trigonal Cu1 Na1 Te2 Zn1 (P3m1) by r2SCAN => ΔHf -0.56 eV per atom
tetragonal As4 Cs1 Ir4 La1 Ru4 Si4 Sr2 (P4mm) by r2SCAN => ΔHf -0.81 eV per atom
hexagonal B5 Pb1 Zr3 (P6̄m2) by r2SCAN => ΔHf -0.89 eV per atom
CaGe2O5 (Pbcn) by r2SCAN => ΔHf -2.19 eV per atom
NaLaO(SO4) (P21/c) by r2SCAN => ΔHf -2.49 eV per atom
tetragonal Hf1 S1 Zr2 (P4₂/n) by r2SCAN => ΔHf -0.82 eV per atom
GaTeI (Pnnm) by r2SCAN+rVV10 => ΔHf -0.48 eV per atom
monoclinic Cd1 O13 Sn5 Zr1 (C2/m) by HSE06 => ΔHf -1.89 eV per atom
tetragonal Cu1 Sc2 Si1 (I4₁md) by r2SCAN+rVV10 => ΔHf -0.58 eV per atom
monoclinic Ca1 K3 Mn4 O16 Sr1 Y3 (Cm) by r2SCAN => ΔHf -2.69 eV per atom
rhombohedral Ag1 Co3 Ge1 O8 (R3̄m) by r2SCAN => ΔHf -1.17 eV per atom
triclinic Al3 Ca10 O50 Si10 Ta3 Ti4 (P1̄) by r2SCAN => ΔHf -3.29 eV per atom